{"compound": "(110) ordered Hf0.8Zr0.2Co surface", "space_group": "P4/mmm", "system": "8.8 Å thick film", "method": "HSE06", "average DOS within approximately ±0.2 eV of the Fermi level [states/eV per atom]": 0.480, "spin polarisation in the vicinity of the Fermi level [%]": 9.27, "maximum spin magnetic moment on a single atom [Bohr magnetons]": 1.693}